Calculations on CdTiSeO<sub>6</sub> in #149 with GGA-PBEsol yield a lowest ω<sub>opt</sub>(Γ) (< 0 if imaginary) of 62.31 cm-1.

With GFN1-xTB (tight binding), we obtain for Ti<sub>6</sub>N in #162 (biaxially strained by +1.5% in the (0001) plane) a lowest ω<sub>opt</sub>(Γ) (< 0 if imaginary) of 166.8 cm-1.

With r²SCAN, we obtain for MgCrO<sub>4</sub> (magnesium chromate) in #63 a lowest ω<sub>opt</sub>(Γ) (< 0 if imaginary) of 133.6 cm-1, an average κ<sub>L</sub> at room temperature of 9.660 W/(m·K) and a mean κ<sub>lat</sub> of the monoisotopic crystal at room temperature of 9.758 W/(m·K).

With rev-vdW-DF2, we obtain for AuSnBi in #216 a lowest ω<sub>opt</sub>(Γ) (< 0 if imaginary) of 80.56 cm-1.

With PET-OMat-S (machine-learned potential), we obtain for RuCo2Ga3 in P4/mmm a lowest ω<sub>opt</sub>(Γ) (< 0 if imaginary) of 98.58 cm-1.

Calculations on γ′-Pt<sub>3</sub>Al (biaxially strained by -3.6% in the (001) plane) with MEAM (force field) yield a lowest ω<sub>opt</sub>(Γ) (< 0 if imaginary) of 118.2 cm-1.

Calculations on Mo<sub>2</sub>PtNi in #123 with GGA-PBEsol yield a lowest ω<sub>opt</sub>(Γ) (< 0 if imaginary) of 126.0 cm-1.

With GGA-PBEsol, we obtain for AgTlTe in #62 a lowest ω<sub>opt</sub>(Γ) (< 0 if imaginary) of 24.25 cm-1.